Crystal  Symmetry  Theory  Shear modulus [GPa]  Young's modulus [GPa]
Mo2 O11 V2  R-3m, rhombohedral  r2SCAN+rVV10  32  82